Simulation summary

Task: estimate the DFT (LDA) result for the (110) face of InBi (indium monobismuthide) (No. 87) (t_film = 8.5 Å).
Answer: vacuum work function 4.41 eV

Q: What does mBEEF give for the (100) face of La3Ir intermetallic (No. 62) (t_film = 11.0 Å)?
A: The vacuum work function is 2.89 eV.

Task: estimate the r2SCAN+SOC result for neutral Ba on the Y site (BaY) in barium yttrium zinc germanide (BaYZn2Ge2) (No. 194) (relative to the pure elements, supercell of 36 atoms) (remark: doubtful: it includes the strain energy of another functional's geometry).
Answer: energy of formation 1.26 eV

Q: What does optB88-vdW give for W3Ag intermetallic (No. 71)?
A: The DOS near EF (about ±0.2 eV) is 0.678 states/eV per atom and the average vF is 4.179 10⁵ m/s.

Q: What does DFT (LDA) give for the (100) surface of CaPtSiGe2 (I4mm) (17.4 Å film) (remark: doubtful: it includes the strain energy of another functional's geometry)?
A: The surface energy γ is 1.03 J m-2.

Task: estimate the MACE-MPA-0 (machine-learned potential) result for RuRh2Co intermetallic (No. 123).
Answer: V/N 13.5 A^3/atom

Task: estimate the mBEEF result for the (001) face of CrSbS3 (chromium antimony trisulfide) (No. 62) (t_film = 18.8 Å).
Answer: net magnetic moment μ 0.60 μB/atom

Task: estimate the AM05 result for Mo3Cu (Pm-3n).
Answer: bulk elastic modulus 261 GPa

Task: estimate the EAM (force field) result for Co3Pt2Al intermetallic (No. 123) (remark: without LO-TO splitting).
Answer: highest Γ-point phonon frequency 294 cm^-1

Task: estimate the HISS+SOC result for a (100)-oriented Ca4BiTe2Br surface (No. 139) (t_film = 12.5 Å).
Answer: calculated lowest direct bandgap 1.809 eV

Q: What does DFT-PBEsol give for TiMnIrSn intermetallic (No. 216)?
A: The V/N is 14.6 A^3/atom.

Task: estimate the DFT-PBEsol result for In7AlAs3Sb5 (No. 156).
Answer: calculated E_LUMO − E_HOMO 0.000 eV

Task: estimate the DFT-PBEsol result for Hg6Cd2Se3STe4 (No. 6).
Answer: V/N 31.2 A^3/atom

Task: estimate the r2SCAN+D3(BJ) result for neutral Ti on the Hf site (TiHf) (site 2 of 3) in Hf3TiSSe7 (No. 156) (36 atoms per supercell).
Answer: mean outward displacement of first-shell atoms from the defect site -0.075 angstrom and maximum host-atom displacement 0.079 angstrom

Q: What does DFT (r2SCAN) give for BaPdSe2 (Cmcm) (remark: doubtful)?
A: The hole effective mass (harmonic mean over directions) is 1.361 m0.

Q: What does r2SCAN+SOC give for a neutral vacant Sn site (VSn) (6-fold site) in ZrCuSn intermetallic (No. 157) (27 atoms per supercell)?
A: The DOS near EF (about ±0.4 eV) is 0.491 states/eV per atom.